Computed values

polar Pca2₁ HfO2 with cation-site fractions of 3.12% Sc and 3.12% Ta, relaxed lattice parameters and positions (zero stress), one Hf30ScTaO64 SQS, no configurational averaging
functional: r2SCAN+rVV10
volume per cation site: 33.01 Å³
mean polar displacement of the anions from their fluorite sites: 0.285 Å